Simulation summary

At the HSE06 (relaxed in HSE06) level, the F-for-O substitution in amorphous In-Zn oxide with 1 In to every 3 Zn (at an O site originally bonded to Zn at 1.95 Å, Zn at 2.00 Å, Zn at 2.03 Å, In at 2.05 Å, Fermi level at the conduction band minimum, against ½F2 and ½O2) (remark: a learned potential made the glass; not checked against measurements; one site in one model; includes a lasting rearrangement of the glass) shows an E_f (q = -1) of 2.02 eV. According to r2SCAN+rVV10, (Y, Ta) co-doped monoclinic ZrO2 (P21/c) with 6.25% Y and 6.25% Ta on the cation sites (clamped to the polar phase's (001) plane at +2% biaxial strain, in its own lowest orientation, one quasi-random Zr28Y2Ta2O64 cell) has an average Born effective charge of Y of 3.99 e, an average Born effective charge of Zr of 5.30 e, an average Born effective charge of Ta of 6.32 e and an average Born effective charge of O of -2.64 e. According to B2GP-PLYP-D3(BJ)//ωB97X-D3(BJ), the reaction TiF2Cl(g) + e⁻ → TiF2⁺(g) + Cl⁻(g) + e⁻ (remark: not checked against measurements) has a thermochemical threshold at 0 K of 9.14 eV. At the optB88-vdW on rev-vdW-DF2 geometries level, an ordered monolayer of the thiol C11H25NS (R-SH → RS* + H*, R = 11-aminoundecyl, H* on a surface anion) on pristine m-HfO2(-111) (2.29 molecules per nm², 1 per cell) (remark: this kind of calculation missed its lab check; such changes were mostly too negative) shows a change in work function after coating, taken as the vacuum-level step with band bending neglected of -1.51 eV.